First-principles data

We ran r2SCAN on ThRe2SiC (space group Cmcm) and found that its density is 13.20 g/cm^3, its E_hull (compound itself excluded from the hull) is -29 meV per atom, its cohesion energy is 7.19 eV per atom and its density of states at the Fermi level is 0.52 per eV per atom.
We ran Boltzmann equation in r²SCAN on LiZnAsO4 (space group Imma) and found that its proportion of κL due to wave-like phonon tunnelling at room temperature (Boltzmann equation, r2SCAN) is 7.02 %, its lattice thermal conductivity anisotropy κ_max/κ_min at room temperature (r2SCAN) is 1.47, its smallest principal value of the lattice thermal conductivity tensor at room temperature calculated with the r²SCAN functional is 6.94 W/(m·K), its mean fractional phonon linewidth ⟨Γ/ω⟩ at room temperature from r²SCAN is 2.6 % and its average lattice thermal conductivity at room temperature from the Boltzmann transport equation with r2SCAN is 8.04 W/(m·K).
We ran r2SCAN on PtSnO4 (space group I41md) and found that its heat of formation is -1.23 eV per atom.
When CaSnO3 (space group Pnma) is calculated with r2SCAN, the net spin moment is 0.00 μ_B/atom.